First-principles data

α-cristobalite SiO2(101) slab with single (Q3) silanols at a coverage of 4.9 nm⁻², C atom (in C6H17N3Sn; bonded to 3 H and N; one of 5 alike) of the adsorbed product of the step O-Sn(NMe2)3* + H → O-Sn(NMe2)2(NMeCH2)* + H2 (earlier: Sn(NMe2)4 binds at O-H and loses NMe2 as HNMe2), at a coverage of 0.61/nm² by r2SCAN ΔSCF on r2SCAN+rVV10 geometries (remark: not checked against measurements; the product may have lower forms) → core-level C 1s binding-energy shift (relative to C bonded to 3 H and N in gaseous Sn(NMe2)4) 0.49 eV, initial-state part of the C 1s shift (relative to C bonded to 3 H and N in gaseous Sn(NMe2)4) 1.11 eV, final-state (screening) part of the C 1s shift (relative to C bonded to 3 H and N in gaseous Sn(NMe2)4) -0.62 eV